Simulation summary

aqueous cleavage of the Si-Si bond of Si(AsH2)(SiH3)(OH)-SiH3 (a cluster model of silicon with arsenic) by HF, 3 added explicit waters, c(etchant) = 1 mol/L, along the associative path / ωB97M-V/SMD//B3LYP-D4 (remark: this method missed its lab check) / in vacuo electronic energy contribution to the free energy of activation at 25 °C 73.1 kJ mol⁻¹ / continuum solvation contribution to the Gibbs energy of activation at 25 °C -37.7 kJ mol⁻¹ / zero-point energy contribution to the Gibbs free energy of activation at 25 °C 6.2 kJ mol⁻¹ / thermal enthalpy part of the Gibbs energy barrier at 25 °C -0.6 kJ mol⁻¹ / ΔG‡ − ΔH‡ at 25 °C (entropic term, −TΔS‡) 53.5 kJ mol⁻¹
the aqueous cleavage of the Si-N bond of Si(OH)3-N(CH3)2 (a cluster model of SiCN) by water (helped by H3PO4), 3 further explicit waters, etchant at 1 mol/L, associative path / ωB97M-V/SMD//B3LYP-D4 (remark: this method missed its lab check; ωB97M-V's Si-N barriers are far below those from measured etch rates) / in vacuo electronic energy contribution to the free energy of activation at 25 °C 83.4 kJ mol⁻¹ / continuum solvation contribution to the Gibbs energy of activation at 25 °C -44.2 kJ mol⁻¹ / zero-point energy contribution to the Gibbs free energy of activation at 25 °C -6.6 kJ mol⁻¹ / thermal enthalpy part of the Gibbs energy barrier at 25 °C -1.7 kJ mol⁻¹ / ΔG‡ − ΔH‡ at 25 °C (entropic term, −TΔS‡) 1.8 kJ mol⁻¹
HCl-mediated Ga–O bond scission in [Ga(OH)$_3$–OSi(OH)$_3$]⁻ (Ga silicate cluster model) in water, with 3 extra waters treated explicitly, 1 mol L⁻¹ preassembled etchant, metal first coordinates the incoming group / ωB97M-V/SMD//B3LYP-D4 (remark: this method missed its lab check; the metal has fewer neighbors than in many solids, so may react far more easily than its film; the metal may hold too few waters; ωB97M-V's barriers on metals are below measured ones; forms with a further bridge, which can be much lower, were left out) / in vacuo electronic energy contribution to the free energy of activation at 25 °C 50.5 kJ mol⁻¹ / continuum solvation contribution to the Gibbs energy of activation at 25 °C 6.4 kJ mol⁻¹ / zero-point energy contribution to the Gibbs free energy of activation at 25 °C -13.9 kJ mol⁻¹ / thermal enthalpy part of the Gibbs energy barrier at 25 °C -1.9 kJ mol⁻¹ / ΔG‡ − ΔH‡ at 25 °C (entropic term, −TΔS‡) 2.7 kJ mol⁻¹
Si–H bond cleavage in SiH$_3$-H by HF in aqueous solution, 3 added explicit waters, c(etchant) = 1 mol/L, along the associative path / ωB97M-V/SMD//B3LYP-D4 (remark: this method missed its lab check) / in vacuo electronic energy contribution to the free energy of activation at 25 °C 92.7 kJ mol⁻¹ / continuum solvation contribution to the Gibbs energy of activation at 25 °C -56.6 kJ mol⁻¹ / zero-point energy contribution to the Gibbs free energy of activation at 25 °C 8.4 kJ mol⁻¹ / thermal enthalpy part of the Gibbs energy barrier at 25 °C -1.0 kJ mol⁻¹ / ΔG‡ − ΔH‡ at 25 °C (entropic term, −TΔS‡) 40.0 kJ mol⁻¹
aqueous cleavage of the Si-O bond of SiF2-O in the ring SiF2O(SiH2O)4 (a cluster model of SiO2) by water, associative route in pure H₂O, 3 explicit waters in addition to the reactants / ωB97M-V/SMD//B3LYP-D4 (remark: this method missed its lab check) / in vacuo electronic energy contribution to the free energy of activation at 25 °C -1.2 kJ mol⁻¹ / continuum solvation contribution to the Gibbs energy of activation at 25 °C -17.6 kJ mol⁻¹ / zero-point energy contribution to the Gibbs free energy of activation at 25 °C 8.9 kJ mol⁻¹ / thermal enthalpy part of the Gibbs energy barrier at 25 °C -2.8 kJ mol⁻¹ / ΔG‡ − ΔH‡ at 25 °C (entropic term, −TΔS‡) 53.8 kJ mol⁻¹
reaction of the F⁻ anion with the silicon nitride model compound Si(NHSiH$_3$)(NH$_2$)$_2$-NH$_2$ to break the Si–N bond under aqueous conditions, 3 added explicit waters, c(etchant) = 1 mol/L, along the associative path / ωB97M-V/SMD//B3LYP-D4 (remark: this method missed its lab check; ωB97M-V's Si-N barriers are far below those from measured etch rates) / in vacuo electronic energy contribution to the free energy of activation at 25 °C -49.9 kJ mol⁻¹ / continuum solvation contribution to the Gibbs energy of activation at 25 °C 42.6 kJ mol⁻¹ / zero-point energy contribution to the Gibbs free energy of activation at 25 °C 15.5 kJ mol⁻¹ / thermal enthalpy part of the Gibbs energy barrier at 25 °C -6.1 kJ mol⁻¹ / ΔG‡ − ΔH‡ at 25 °C (entropic term, −TΔS‡) 67.7 kJ mol⁻¹
the aqueous cleavage of the Ga-O bond of GaF2(H2O)-OGa(OH)2(H2O) (a cluster model of Ga2O3) by OH⁻, 3 further explicit waters, etchant at 1 mol/L, hydrolysis / ωB97M-V/SMD//B3LYP-D4 (remark: this method missed its lab check; the metal has fewer neighbors than in many solids, so may react far more easily than its film; the metal may hold too few waters; ωB97M-V's barriers on metals are below measured ones; forms with a further bridge, which can be much lower, were left out) / in vacuo electronic energy contribution to the free energy of activation at 25 °C 20.3 kJ mol⁻¹ / continuum solvation contribution to the Gibbs energy of activation at 25 °C 9.3 kJ mol⁻¹ / zero-point energy contribution to the Gibbs free energy of activation at 25 °C -1.4 kJ mol⁻¹ / thermal enthalpy part of the Gibbs energy barrier at 25 °C -2.9 kJ mol⁻¹ / ΔG‡ − ΔH‡ at 25 °C (entropic term, −TΔS‡) 5.2 kJ mol⁻¹
aqueous etch step in which acetic acid breaks the Si-O bond of the SiO$_2$ model cluster Si(OH)$_2$F-OSi(OH)$_3$, 3 added explicit waters, c(etchant) = 1 mol/L, along the associative path / ωB97M-V/SMD//B3LYP-D4 (remark: this method missed its lab check) / in vacuo electronic energy contribution to the free energy of activation at 25 °C -7.3 kJ mol⁻¹ / continuum solvation contribution to the Gibbs energy of activation at 25 °C 1.7 kJ mol⁻¹ / zero-point energy contribution to the Gibbs free energy of activation at 25 °C 13.0 kJ mol⁻¹ / thermal enthalpy part of the Gibbs energy barrier at 25 °C -4.5 kJ mol⁻¹ / ΔG‡ − ΔH‡ at 25 °C (entropic term, −TΔS‡) 68.0 kJ mol⁻¹
aqueous cleavage of the B-O bond of B(OH)2-OSi(OH)3 (a cluster model of borosilicate glass) by HF2⁻ with NH4⁺, associative route in 1 M pre-associated etchant with 3 extra explicit solvent waters / ωB97M-V/SMD//B3LYP-D4 (remark: this method missed its lab check) / in vacuo electronic energy contribution to the free energy of activation at 25 °C -22.6 kJ mol⁻¹ / continuum solvation contribution to the Gibbs energy of activation at 25 °C -11.5 kJ mol⁻¹ / zero-point energy contribution to the Gibbs free energy of activation at 25 °C 13.5 kJ mol⁻¹ / thermal enthalpy part of the Gibbs energy barrier at 25 °C -5.5 kJ mol⁻¹ / ΔG‡ − ΔH‡ at 25 °C (entropic term, −TΔS‡) 65.7 kJ mol⁻¹
H$_3$O⁺-mediated Ga–Sb bond hydrolysis in Ga(OH)$_2$(H$_2$O)–SbH$_2$ (GaSb cluster model) in aqueous solution, extra explicit H2O: 3, etchant: 1 mol/L, reaction type: hydrolysis / ωB97M-V/SMD//B3LYP-D4 (remark: this method missed its lab check; the metal has fewer neighbors than in many solids, so may react far more easily than its film; the metal may hold too few waters; ωB97M-V's barriers on metals are below measured ones) / in vacuo electronic energy contribution to the free energy of activation at 25 °C 172.2 kJ mol⁻¹ / continuum solvation contribution to the Gibbs energy of activation at 25 °C -55.0 kJ mol⁻¹ / zero-point energy contribution to the Gibbs free energy of activation at 25 °C -18.7 kJ mol⁻¹ / thermal enthalpy part of the Gibbs energy barrier at 25 °C 0.9 kJ mol⁻¹ / ΔG‡ − ΔH‡ at 25 °C (entropic term, −TΔS‡) -2.1 kJ mol⁻¹
wet-etch step in which aqueous F⁻ breaks the Si-Cl bond of Si(SiH$_3$)$_3$-Cl (a model cluster for silicon previously etched with a halogen), 3 added explicit waters, c(etchant) = 1 mol/L, along the associative path / ωB97M-V/SMD//B3LYP-D4 (remark: this method missed its lab check; rough, as its top isn't a saddle) / in vacuo electronic energy contribution to the free energy of activation at 25 °C 131.8 kJ mol⁻¹ / continuum solvation contribution to the Gibbs energy of activation at 25 °C -77.2 kJ mol⁻¹ / zero-point energy contribution to the Gibbs free energy of activation at 25 °C -4.3 kJ mol⁻¹ / thermal enthalpy part of the Gibbs energy barrier at 25 °C 1.2 kJ mol⁻¹ / ΔG‡ − ΔH‡ at 25 °C (entropic term, −TΔS‡) -5.2 kJ mol⁻¹
aqueous Ti–N bond scission via acid hydrolysis with H$_3$O⁺ in a Ti(OH)$_3$-NHTi(OH)$_3$ cluster representing the oxidized surface of titanium nitride, extra explicit H2O: 3, etchant: 1 mol/L, reaction type: hydrolysis / ωB97M-V/SMD//B3LYP-D4 (remark: this method missed its lab check; the metal has fewer neighbors than in many solids, so may react far more easily than its film; the metal may hold too few waters; ωB97M-V's barriers on metals are below measured ones; forms with a further bridge, which can be much lower, were left out) / in vacuo electronic energy contribution to the free energy of activation at 25 °C 43.2 kJ mol⁻¹ / continuum solvation contribution to the Gibbs energy of activation at 25 °C -0.5 kJ mol⁻¹ / zero-point energy contribution to the Gibbs free energy of activation at 25 °C -11.8 kJ mol⁻¹ / thermal enthalpy part of the Gibbs energy barrier at 25 °C 5.3 kJ mol⁻¹ / ΔG‡ − ΔH‡ at 25 °C (entropic term, −TΔS‡) -11.8 kJ mol⁻¹
aqueous cleavage of the Si-O bond of Si(OH)3-OH by H2O2 (keeping its O-O bond), 3 added explicit waters, c(etchant) = 1 mol/L, along the associative path / ωB97M-V/SMD//B3LYP-D4 (remark: this method missed its lab check) / in vacuo electronic energy contribution to the free energy of activation at 25 °C -64.7 kJ mol⁻¹ / continuum solvation contribution to the Gibbs energy of activation at 25 °C 76.3 kJ mol⁻¹ / zero-point energy contribution to the Gibbs free energy of activation at 25 °C 10.7 kJ mol⁻¹ / thermal enthalpy part of the Gibbs energy barrier at 25 °C -4.5 kJ mol⁻¹ / ΔG‡ − ΔH‡ at 25 °C (entropic term, −TΔS‡) 59.6 kJ mol⁻¹
aqueous cleavage of the B-O bond of [B(OH)2F-OSiH3]⁻ (a cluster model of borosilicate glass) by water, 3 further explicit waters, in pure water, dissociative path / ωB97M-V/SMD//B3LYP-D4 (remark: this method missed its lab check) / in vacuo electronic energy contribution to the free energy of activation at 25 °C -43.4 kJ mol⁻¹ / continuum solvation contribution to the Gibbs energy of activation at 25 °C 63.9 kJ mol⁻¹ / zero-point energy contribution to the Gibbs free energy of activation at 25 °C 2.4 kJ mol⁻¹ / thermal enthalpy part of the Gibbs energy barrier at 25 °C 0.6 kJ mol⁻¹ / ΔG‡ − ΔH‡ at 25 °C (entropic term, −TΔS‡) 40.9 kJ mol⁻¹
aqueous cleavage of the Zn-O bond of Zn(OH)(H2O)2-OSn(OH)3 (a cluster model of an oxide of In, Ga, Zn or Sn, such as IGZO or ITO) by F⁻, 3 additional explicit waters, etchant concentration 1 mol/L, via initial coordination of the entering group to the metal / ωB97M-V/SMD//B3LYP-D4 (remark: this method missed its lab check; the metal has fewer neighbors than in many solids, so may react far more easily than its film; the metal may hold too few waters; ωB97M-V's barriers on metals are below measured ones; forms with a further bridge, which can be much lower, were left out) / in vacuo electronic energy contribution to the free energy of activation at 25 °C 40.8 kJ mol⁻¹ / continuum solvation contribution to the Gibbs energy of activation at 25 °C -4.6 kJ mol⁻¹ / zero-point energy contribution to the Gibbs free energy of activation at 25 °C -0.4 kJ mol⁻¹ / thermal enthalpy part of the Gibbs energy barrier at 25 °C -3.2 kJ mol⁻¹ / ΔG‡ − ΔH‡ at 25 °C (entropic term, −TΔS‡) 5.9 kJ mol⁻¹
aqueous cleavage of the Si-H bond of Si(OSiH3)(SiH3)(OH)-H (a cluster model of silicon with oxygen) by water, associative route in pure H₂O, 3 explicit waters in addition to the reactants / ωB97M-V/SMD//B3LYP-D4 (remark: this method missed its lab check) / in vacuo electronic energy contribution to the free energy of activation at 25 °C 35.5 kJ mol⁻¹ / continuum solvation contribution to the Gibbs energy of activation at 25 °C 12.4 kJ mol⁻¹ / zero-point energy contribution to the Gibbs free energy of activation at 25 °C -2.1 kJ mol⁻¹ / thermal enthalpy part of the Gibbs energy barrier at 25 °C -4.0 kJ mol⁻¹ / ΔG‡ − ΔH‡ at 25 °C (entropic term, −TΔS‡) 51.8 kJ mol⁻¹
the aqueous cleavage of the In-Sb bond of In(OH)2(H2O)-SbH2 (a cluster model of InSb) by H3PO4, 3 further explicit waters, etchant at 1 mol/L, a path on which the metal first binds the new group / ωB97M-V/SMD//B3LYP-D4 (remark: this method missed its lab check; the metal has fewer neighbors than in many solids, so may react far more easily than its film; the metal may hold too few waters; ωB97M-V's barriers on metals are below measured ones) / in vacuo electronic energy contribution to the free energy of activation at 25 °C 163.3 kJ mol⁻¹ / continuum solvation contribution to the Gibbs energy of activation at 25 °C -28.1 kJ mol⁻¹ / zero-point energy contribution to the Gibbs free energy of activation at 25 °C -16.3 kJ mol⁻¹ / thermal enthalpy part of the Gibbs energy barrier at 25 °C -1.3 kJ mol⁻¹ / ΔG‡ − ΔH‡ at 25 °C (entropic term, −TΔS‡) 3.6 kJ mol⁻¹
aqueous-phase attack of the OH⁻ ion that cleaves the Si–N bond of SiF3-NHSi(OH)3 (a cluster representing silicon nitride), 3 further explicit waters, etchant at 1 mol/L, associative path / ωB97M-V/SMD//B3LYP-D4 (remark: this method missed its lab check; ωB97M-V's Si-N barriers are far below those from measured etch rates) / in vacuo electronic energy contribution to the free energy of activation at 25 °C 56.0 kJ mol⁻¹ / continuum solvation contribution to the Gibbs energy of activation at 25 °C 6.7 kJ mol⁻¹ / zero-point energy contribution to the Gibbs free energy of activation at 25 °C -6.0 kJ mol⁻¹ / thermal enthalpy part of the Gibbs energy barrier at 25 °C -6.7 kJ mol⁻¹ / ΔG‡ − ΔH‡ at 25 °C (entropic term, −TΔS‡) 15.8 kJ mol⁻¹
splitting of the silicon–nitrogen bond of Si(NH$_2$)$_2$-NH in the Si(NH$_2$)$_2$NH(SiH$_2$NH) ring, a molecular model of silicon nitride, on reaction with HF in water, 3 added explicit waters, c(etchant) = 1 mol/L, along the associative path / ωB97M-V/SMD//B3LYP-D4 (remark: this method missed its lab check; probably overstates the barrier, as another protonated group would leave first; ωB97M-V's Si-N barriers are far below those from measured etch rates) / in vacuo electronic energy contribution to the free energy of activation at 25 °C -50.4 kJ mol⁻¹ / continuum solvation contribution to the Gibbs energy of activation at 25 °C 81.0 kJ mol⁻¹ / zero-point energy contribution to the Gibbs free energy of activation at 25 °C -12.3 kJ mol⁻¹ / thermal enthalpy part of the Gibbs energy barrier at 25 °C -1.8 kJ mol⁻¹ / ΔG‡ − ΔH‡ at 25 °C (entropic term, −TΔS‡) 4.3 kJ mol⁻¹
HF-aided aqueous reaction of water with the SiO$_2$ model cluster Si(OSiH$_3$)F$_2$-OSiH$_3$ that breaks the Si–O bond, 3 added explicit waters, c(etchant) = 1 mol/L, along the associative path / ωB97M-V/SMD//B3LYP-D4 (remark: this method missed its lab check) / in vacuo electronic energy contribution to the free energy of activation at 25 °C -2.5 kJ mol⁻¹ / continuum solvation contribution to the Gibbs energy of activation at 25 °C -8.9 kJ mol⁻¹ / zero-point energy contribution to the Gibbs free energy of activation at 25 °C 7.2 kJ mol⁻¹ / thermal enthalpy part of the Gibbs energy barrier at 25 °C -4.3 kJ mol⁻¹ / ΔG‡ − ΔH‡ at 25 °C (entropic term, −TΔS‡) 66.8 kJ mol⁻¹
the aqueous cleavage of the Si-H bond of Si(AsH2)(SiH3)(OH)-H (a cluster model of silicon with arsenic) by water, 3 further explicit waters, in pure water, associative path / ωB97M-V/SMD//B3LYP-D4 (remark: this method missed its lab check) / in vacuo electronic energy contribution to the free energy of activation at 25 °C 62.3 kJ mol⁻¹ / continuum solvation contribution to the Gibbs energy of activation at 25 °C -0.5 kJ mol⁻¹ / zero-point energy contribution to the Gibbs free energy of activation at 25 °C -6.5 kJ mol⁻¹ / thermal enthalpy part of the Gibbs energy barrier at 25 °C -2.0 kJ mol⁻¹ / ΔG‡ − ΔH‡ at 25 °C (entropic term, −TΔS‡) 48.2 kJ mol⁻¹
aqueous cleavage of the Ga-N bond of [Ga(OH)3-NH2]⁻ (a cluster model of GaN in an alkali) by acid hydrolysis with H3O⁺, extra explicit H2O: 3, etchant: 1 mol/L, reaction type: hydrolysis / ωB97M-V/SMD//B3LYP-D4 (remark: this method missed its lab check; the metal has fewer neighbors than in many solids, so may react far more easily than its film; the metal may hold too few waters; ωB97M-V's barriers on metals are below measured ones) / in vacuo electronic energy contribution to the free energy of activation at 25 °C 13.7 kJ mol⁻¹ / continuum solvation contribution to the Gibbs energy of activation at 25 °C 32.2 kJ mol⁻¹ / zero-point energy contribution to the Gibbs free energy of activation at 25 °C -6.5 kJ mol⁻¹ / thermal enthalpy part of the Gibbs energy barrier at 25 °C -0.3 kJ mol⁻¹ / ΔG‡ − ΔH‡ at 25 °C (entropic term, −TΔS‡) -0.2 kJ mol⁻¹
Si–N bond-breaking reaction between H$_2$PO$_4$⁻ and a cluster mimicking silicon nitride (Si(NHSiH$_3$)$_2$(OH)-NHSiH$_3$) under aqueous conditions, 3 added explicit waters, c(etchant) = 1 mol/L, along the associative path / ωB97M-V/SMD//B3LYP-D4 (remark: this method missed its lab check; ωB97M-V's Si-N barriers are far below those from measured etch rates) / in vacuo electronic energy contribution to the free energy of activation at 25 °C -131.8 kJ mol⁻¹ / continuum solvation contribution to the Gibbs energy of activation at 25 °C 121.4 kJ mol⁻¹ / zero-point energy contribution to the Gibbs free energy of activation at 25 °C 3.6 kJ mol⁻¹ / thermal enthalpy part of the Gibbs energy barrier at 25 °C -1.9 kJ mol⁻¹ / ΔG‡ − ΔH‡ at 25 °C (entropic term, −TΔS‡) 62.0 kJ mol⁻¹
aqueous-phase Si–Br bond cleavage by H2O in a SiH$_2$(SiH$_3$)–Br cluster representing silicon after halogen etching, associative route in pure H₂O, 3 explicit waters in addition to the reactants / ωB97M-V/SMD//B3LYP-D4 (remark: this method missed its lab check; rough, as its top isn't a saddle) / in vacuo electronic energy contribution to the free energy of activation at 25 °C -17.8 kJ mol⁻¹ / continuum solvation contribution to the Gibbs energy of activation at 25 °C 0.8 kJ mol⁻¹ / zero-point energy contribution to the Gibbs free energy of activation at 25 °C 3.1 kJ mol⁻¹ / thermal enthalpy part of the Gibbs energy barrier at 25 °C 2.9 kJ mol⁻¹ / ΔG‡ − ΔH‡ at 25 °C (entropic term, −TΔS‡) 35.5 kJ mol⁻¹
HF-mediated Si–N bond scission in aqueous solution at a SiF-NH vertex of the Si$_4$(NH)$_6$ cage (silicon nitride cluster model, H on the other vertices), 3 added explicit waters, c(etchant) = 1 mol/L, along the associative path / ωB97M-V/SMD//B3LYP-D4 (remark: this method missed its lab check; ωB97M-V's Si-N barriers are far below those from measured etch rates) / in vacuo electronic energy contribution to the free energy of activation at 25 °C -14.8 kJ mol⁻¹ / continuum solvation contribution to the Gibbs energy of activation at 25 °C -10.0 kJ mol⁻¹ / zero-point energy contribution to the Gibbs free energy of activation at 25 °C 9.1 kJ mol⁻¹ / thermal enthalpy part of the Gibbs energy barrier at 25 °C 3.7 kJ mol⁻¹ / ΔG‡ − ΔH‡ at 25 °C (entropic term, −TΔS‡) 43.8 kJ mol⁻¹
the aqueous cleavage of the Si-N bond of SiH(NH2)2-NHSiH3 (a cluster model of hydrogen-rich nitride or polysilazane) by water (helped by H3PO4), 3 further explicit waters, etchant at 1 mol/L, associative path / ωB97M-V/SMD//B3LYP-D4 (remark: this method missed its lab check; probably overstates the barrier, as another protonated group would leave first; ωB97M-V's Si-N barriers are far below those from measured etch rates) / in vacuo electronic energy contribution to the free energy of activation at 25 °C 232.0 kJ mol⁻¹ / continuum solvation contribution to the Gibbs energy of activation at 25 °C -163.3 kJ mol⁻¹ / zero-point energy contribution to the Gibbs free energy of activation at 25 °C -1.1 kJ mol⁻¹ / thermal enthalpy part of the Gibbs energy barrier at 25 °C -2.7 kJ mol⁻¹ / ΔG‡ − ΔH‡ at 25 °C (entropic term, −TΔS‡) 3.8 kJ mol⁻¹
Hf–O bond cleavage in Hf(OH)$_3$-OHf(OH)$_3$ (a cluster model of HfO$_2$) by HF$_2$⁻ in aqueous solution, no further explicit waters, etchant at 1 mol/L, a path on which the metal first binds the new group / ωB97M-V/SMD//B3LYP-D4 (remark: this method missed its lab check; the metal has fewer neighbors than in many solids, so may react far more easily than its film; the metal may hold too few waters; with so few waters the separated reactants lie too high, so the etchant seems too reactive; ωB97M-V's barriers on metals are below measured ones; forms with a further bridge, which can be much lower, were left out) / in vacuo electronic energy contribution to the free energy of activation at 25 °C 26.4 kJ mol⁻¹ / continuum solvation contribution to the Gibbs energy of activation at 25 °C 59.9 kJ mol⁻¹ / zero-point energy contribution to the Gibbs free energy of activation at 25 °C -15.3 kJ mol⁻¹ / thermal enthalpy part of the Gibbs energy barrier at 25 °C 0.4 kJ mol⁻¹ / ΔG‡ − ΔH‡ at 25 °C (entropic term, −TΔS‡) -3.5 kJ mol⁻¹
wet-etch step in which aqueous HF$_2$⁻ breaks the Si-H bond of the silicon model cluster Si(SiH$_3$)(OH)$_2$-H, 3 added explicit waters, c(etchant) = 1 mol/L, along the associative path / ωB97M-V/SMD//B3LYP-D4 (remark: this method missed its lab check) / in vacuo electronic energy contribution to the free energy of activation at 25 °C -76.9 kJ mol⁻¹ / continuum solvation contribution to the Gibbs energy of activation at 25 °C 63.8 kJ mol⁻¹ / zero-point energy contribution to the Gibbs free energy of activation at 25 °C 9.7 kJ mol⁻¹ / thermal enthalpy part of the Gibbs energy barrier at 25 °C -1.8 kJ mol⁻¹ / ΔG‡ − ΔH‡ at 25 °C (entropic term, −TΔS‡) 54.4 kJ mol⁻¹
the aqueous cleavage of the Zr-N bond of Zr(OH)3-NHZr(OH)3 (a cluster model of the oxidised surface of a nitride of Zr) by HF2⁻, 3 further explicit waters, etchant at 1 mol/L, a path on which the metal first binds the new group / ωB97M-V/SMD//B3LYP-D4 (remark: this method missed its lab check; rough, as its top isn't a saddle; the metal has fewer neighbors than in many solids, so may react far more easily than its film; the metal may hold too few waters; ωB97M-V's barriers on metals are below measured ones; forms with a further bridge, which can be much lower, were left out) / in vacuo electronic energy contribution to the free energy of activation at 25 °C 98.8 kJ mol⁻¹ / continuum solvation contribution to the Gibbs energy of activation at 25 °C -21.4 kJ mol⁻¹ / zero-point energy contribution to the Gibbs free energy of activation at 25 °C -6.1 kJ mol⁻¹ / thermal enthalpy part of the Gibbs energy barrier at 25 °C 3.3 kJ mol⁻¹ / ΔG‡ − ΔH‡ at 25 °C (entropic term, −TΔS‡) -8.7 kJ mol⁻¹
Si-C bond breaking in the Si(CH$_2$SiH$_3$)F$_2$-CH$_2$SiH$_3$ model cluster for SiC or SiCO (etch species: OH⁻, solvent: water), 3 added explicit waters, c(etchant) = 1 mol/L, along the associative path / ωB97M-V/SMD//B3LYP-D4 (remark: this method missed its lab check) / in vacuo electronic energy contribution to the free energy of activation at 25 °C 128.7 kJ mol⁻¹ / continuum solvation contribution to the Gibbs energy of activation at 25 °C 4.5 kJ mol⁻¹ / zero-point energy contribution to the Gibbs free energy of activation at 25 °C -10.6 kJ mol⁻¹ / thermal enthalpy part of the Gibbs energy barrier at 25 °C 0.3 kJ mol⁻¹ / ΔG‡ − ΔH‡ at 25 °C (entropic term, −TΔS‡) -1.7 kJ mol⁻¹
Zr-N bond-breaking reaction in wet etching of an oxidized zirconium nitride surface (modeled as the cluster Zr(OH)$_3$-NHZr(OH)$_3$) by aqueous HF, 3 additional explicit waters, etchant concentration 1 mol/L, via initial coordination of the entering group to the metal / ωB97M-V/SMD//B3LYP-D4 (remark: this method missed its lab check; rough, as its top isn't a saddle; the metal has fewer neighbors than in many solids, so may react far more easily than its film; the metal may hold too few waters; ωB97M-V's barriers on metals are below measured ones; forms with a further bridge, which can be much lower, were left out) / in vacuo electronic energy contribution to the free energy of activation at 25 °C 63.7 kJ mol⁻¹ / continuum solvation contribution to the Gibbs energy of activation at 25 °C -6.3 kJ mol⁻¹ / zero-point energy contribution to the Gibbs free energy of activation at 25 °C -5.6 kJ mol⁻¹ / thermal enthalpy part of the Gibbs energy barrier at 25 °C 0.1 kJ mol⁻¹ / ΔG‡ − ΔH‡ at 25 °C (entropic term, −TΔS‡) -1.7 kJ mol⁻¹
aqueous Si–Si bond cleavage in Si(SiH$_3$)(OH)$_2$-SiH$_3$ (a cluster model of silicon) by H2O with the assistance of HF, 3 extra explicit H2O, [etchant] = 1 M, direct route, no adduct / ωB97M-V/SMD//B3LYP-D4 (remark: this method missed its lab check) / in vacuo electronic energy contribution to the free energy of activation at 25 °C 56.2 kJ mol⁻¹ / continuum solvation contribution to the Gibbs energy of activation at 25 °C -19.1 kJ mol⁻¹ / zero-point energy contribution to the Gibbs free energy of activation at 25 °C 5.2 kJ mol⁻¹ / thermal enthalpy part of the Gibbs energy barrier at 25 °C -3.9 kJ mol⁻¹ / ΔG‡ − ΔH‡ at 25 °C (entropic term, −TΔS‡) 60.8 kJ mol⁻¹